First-principles data

compound	case	theory	remark	nuclear quadrupole interaction constant C_Q(¹¹⁵In) [MHz]	quadrupole asymmetry parameter η
amorphous InGaZnO4 of low density (5.53 g/cm³)	In atom (bonded to 5 O at 2.04 to 2.19 Å), defect-free, quenched sample 5	DFT (r2SCAN)	such values missed their lab check, which had only other elements; a learned potential made the glass	182	0.89